Simulation summary

Crystal & System & Functional & Remark & Shift in Ru 3d core-electron binding energy (CEBE) on going from RuO$_4$ gas (vacuum-level zero) to the solid (Fermi-level zero) [eV] & E$_B$(Ru 3d) − mean E$_B$(Ru 3d, defect-free electrode interior) [eV] & Ru 3d ΔBE (initial-state part, ref. mean BE inside the electrode without the defect) [eV] & Ru 3d BE shift due to core-hole screening, relative to the mean line inside the electrode with the defect absent [eV] \\
\hline
Ru(0001)/a-SiO$_2$/Ru(0001) stack with 1.1 extra O atoms per nm² & Ru atom (bonded to 11 Ru at 2.64 to 2.73 Å and 1 Al at 2.77 Å; bonded to the added Al; 2.0 Å into the electrode from the electrode's outer plane) at Al on Ru's site (in the electrode's outer plane) in a stack & PBEsol ΔSCF on r²SCAN geometries & atoms' shifts narrowly missed their lab check; one small model of the interface & -14.73 & -0.14 & -0.09 & -0.05 \\